{"compound": "aluminum arsenate", "space_group": "Cmmm", "system": "Cl-on-O substitution (Cl_O) (next to 2 Al and 1 As), site fraction 1/32", "method": "HSE06", "remark": "doubtful: it includes the strain energy of another functional's geometry", "substitution energy [eV]": 6.5}